Simulation summary

compound, space group, system, method, remark, ²⁹Si Fermi contact term [MHz], ²⁹Si dipolar hyperfine coupling T (A∥ = a_iso + 2T) [MHz]
diamond cubic Si, Fd-3m, "interstitial Y, charge +1, spin 1, about C3v symmetry, nucleus: Si with 4 Si at 2.34 to 2.36 Å, 4.55 Å from the atom with the most spin, mean of 6 alike", r2SCAN on HSE06 geometries, the ground state is unsure; the isotropic part lacks core polarization, -12.3, -0.04